Crystal  Symmetry  Case  Method  Remark  Result  observed
ThZrAs  I4/mmm  (001) facet  PET-MAD  -  transition-state energy for NH3 dissociation (MLIP energies and geometries) 0.00 eV; ΔE_ads of undissociated NH3 (relaxed and computed with an ML potential) -0.75 eV; NH3 dissociation final-state energy EFS (adjacent fragments, ML potential energies and geometries) -2.36 eV  -
As2O3  I-43d  -  DD-r2SCANH with spin-orbit coupling  -  calculated band-gap energy 5.69 eV  As2O3 (monoclinic, P21/c): band gap = 4.0 eV
GaAlS3  P-3m1  -  r2SCAN+D4  -  enthalpy of formation -1.02 eV per atom  -
MgCoAs  Pnma  -  DFT-PBEsol  the magnetic order is undecided  largest atomic magnetic moment 0.11 μ_B; magnetization 0.00 T; magnitude of the spin polarization at the Fermi level 0.0 %; energy of the lowest non-ferromagnetic order relative to the ferromagnetic state 0.0 meV per magnetic atom  -
RaSrO2  P63/mmc  -  DFT-r2SCAN  -  magnetization M 0.00 μB/atom  -
ScNi3Ru3P4  Pm  -  DFT-PBEsol  -  enthalpy of formation -0.82 eV per atom  -
CuScTe2  I-42d  -  DFT-r2SCAN  -  V/N 30.4 Å³ per atom  -
CaAuPb  F-43m  -  DFT-r2SCAN  -  density 8.94 g cm⁻³; cohesive energy of the solid 3.43 eV per atom; D(EF) 0.675 per eV per atom  -
hydrogen at 150 °C in copper with 10000 ppm added scandium  -  -  VASP (PBEsol)  -  diffusion barrier 0.410 eV; binding energy of the trapping center 0.0670 eV  -
Zr2HgPbN  P-3m1  (0001) facet  DFT-r2SCAN  -  work function Φ 4.65 eV  -
LiTl2CoCl6  Fm-3m  -  r2SCAN+rVV10  -  enthalpy of formation -1.28 eV per atom  -
YAgSe2  Pnma  As on Se's site  r2SCAN+rVV10, against HSE06's band edges  -  acceptor ionization energy 0.72 eV; energy separation between the deepest defect level and the nearest band edge 0.72 eV  -